Calculated properties

r2SCAN+rVV10 predicts that the rubidium antimonide Rb<sub>5</sub>Sb<sub>4</sub> (C2/m) has a minimum ħω_p over polarizations of 0.32 eV, a solar absorptance of a flat surface of 76 %, a LSPR quality factor −ε′/ε″ (λ = 555 nm) of 0.00, an optical reflectivity at a wavelength of 555 nm of 26 %, a T<sub>vis</sub> (daylight, 10 nm thick film) of 63 % and a polarization-dependent reflectance difference (555 nm) of 30 points.
r2SCAN+rVV10 predicts that CsScBrCl2 (Cmcm) has a minimum ħω_p over polarizations of 0.70 eV, a solar absorptance of a flat surface of 78 %, a LSPR quality factor −ε′/ε″ (λ = 633 nm) of 0.00 and an optical reflectivity at a wavelength of 633 nm of 9 %.